Formula  Symmetry  Theory  Result
Na2AgTcF8  Cmmm  r2SCAN meta-GGA  nearest-neighbour bond length d(Tc–F) 1.93 angstrom; nearest-neighbour bond length d(Ag–F) 2.01 angstrom; nearest-neighbour bond length d(Na–F) 2.23 angstrom
C9H14F6N3P  P-1  r²SCAN+rVV10  nearest-neighbour bond length d(C–H) 1.08 angstrom; nearest-neighbour bond length d(C–N) 1.15 angstrom; nearest-neighbour bond length d(P–F) 1.61 angstrom
Rb2PdSnBr6  Fm-3m  r²SCAN+rVV10  nearest-neighbour bond length d(Pd–Br) 2.63 angstrom; nearest-neighbour bond length d(Sn–Br) 2.79 angstrom; nearest-neighbour bond length d(Rb–Br) 3.83 angstrom
Sc7Fe2Se2  Imm2  r2SCAN meta-GGA  nearest-neighbour bond length d(Sc–Fe) 2.58 angstrom; nearest-neighbour bond length d(Sc–Se) 2.79 angstrom
Cs2V4O9  I-42d  r²SCAN+U  nearest-neighbour bond length d(V–O) 1.63 angstrom; nearest-neighbour bond length d(Cs–O) 3.18 angstrom
YMoRu  Imma  r2SCAN meta-GGA  minimum Mo–Mo interatomic distance 2.60 angstrom; nearest-neighbour bond length d(Mo–Ru) 2.69 angstrom; nearest-neighbour bond length d(Y–Mo) 3.09 angstrom
Ag6AuGe  Amm2  r2SCAN meta-GGA  minimum Ag–Ag interatomic distance 2.87 angstrom; nearest-neighbour bond length d(Au–Ge) 2.87 angstrom; nearest-neighbour bond length d(Ag–Au) 2.89 angstrom; nearest-neighbour bond length d(Ag–Ge) 2.89 angstrom
Ti2Pt8Ge  Immm  r2SCAN meta-GGA  nearest-neighbour bond length d(Pt–Ge) 2.39 angstrom; nearest-neighbour bond length d(Ti–Pt) 2.69 angstrom; minimum Pt–Pt interatomic distance 2.70 angstrom
La3YSe6  R-3  r²SCAN+rVV10  nearest-neighbour bond length d(Y–Se) 2.81 angstrom; nearest-neighbour bond length d(La–Se) 2.97 angstrom
MgPtCu4  F-43m  r2SCAN meta-GGA  minimum Cu–Cu interatomic distance 2.40 angstrom; nearest-neighbour bond length d(Mg–Cu) 2.82 angstrom; nearest-neighbour bond length d(Pt–Cu) 2.82 angstrom
Ni4(PO4)3  I-42d  r²SCAN+U  nearest-neighbour bond length d(P–O) 1.53 angstrom; nearest-neighbour bond length d(Ni–O) 1.99 angstrom
CaLa4Co  P21/m  r2SCAN meta-GGA  nearest-neighbour bond length d(La–Co) 2.66 angstrom; nearest-neighbour bond length d(Ca–La) 3.63 angstrom
Hf4AgN2  Cmcm  r2SCAN meta-GGA  nearest-neighbour bond length d(Hf–N) 2.23 angstrom; nearest-neighbour bond length d(Hf–Ag) 2.74 angstrom
Na4Au2SbAs  Amm2  r2SCAN meta-GGA  nearest-neighbour bond length d(Au–As) 2.51 angstrom; nearest-neighbour bond length d(Au–Sb) 2.68 angstrom; nearest-neighbour bond length d(Na–As) 3.05 angstrom; nearest-neighbour bond length d(Na–Sb) 3.09 angstrom
Ba8Rh2F  C2/m  r²SCAN+rVV10  nearest-neighbour bond length d(Ba–F) 2.62 angstrom; nearest-neighbour bond length d(Ba–Rh) 2.88 angstrom
Y8Bi3AsTe4  R-3m  r²SCAN+rVV10  nearest-neighbour bond length d(Y–As) 2.92 angstrom; nearest-neighbour bond length d(Y–Bi) 3.07 angstrom; nearest-neighbour bond length d(Y–Te) 3.09 angstrom
Fe(NO3)3·5H2O  P-1  r²SCAN+U+rVV10  nearest-neighbour bond length d(H–O) 0.97 angstrom; nearest-neighbour bond length d(N–O) 1.22 angstrom; nearest-neighbour bond length d(Fe–O) 1.99 angstrom
Mg2Si  P-62m  r2SCAN meta-GGA  nearest-neighbour bond length d(Mg–Si) 2.65 angstrom
Ru6Ga5Al  Cmmm  r2SCAN meta-GGA  nearest-neighbour bond length d(Ru–Ga) 2.58 angstrom; nearest-neighbour bond length d(Ru–Al) 2.60 angstrom
C8H18BrLiN2O4  Fdd2  r²SCAN+rVV10  nearest-neighbour bond length d(N–H) 1.05 angstrom; nearest-neighbour bond length d(C–H) 1.09 angstrom; nearest-neighbour bond length d(C–O) 1.25 angstrom; nearest-neighbour bond length d(Li–O) 1.90 angstrom; nearest-neighbour bond length d(H–Br) 2.60 angstrom
C17H12ClNO2  P-1  r²SCAN+rVV10  nearest-neighbour bond length d(H–N) 1.03 angstrom; nearest-neighbour bond length d(H–O) 1.03 angstrom; nearest-neighbour bond length d(C–H) 1.08 angstrom; nearest-neighbour bond length d(C–O) 1.29 angstrom; nearest-neighbour bond length d(C–N) 1.32 angstrom; minimum C–C interatomic distance 1.36 angstrom
K3WBr2Cl6  C2/m  r²SCAN+U+rVV10  nearest-neighbour bond length d(W–Cl) 2.34 angstrom; nearest-neighbour bond length d(K–Br) 3.13 angstrom
SrCoWO6  C2  r²SCAN+U  nearest-neighbour bond length d(Co–O) 1.85 angstrom; nearest-neighbour bond length d(W–O) 1.90 angstrom; nearest-neighbour bond length d(Sr–O) 2.53 angstrom
Ag3Zn  P4/mmm  r2SCAN meta-GGA  nearest-neighbour bond length d(Ag–Zn) 2.74 angstrom; minimum Ag–Ag interatomic distance 2.91 angstrom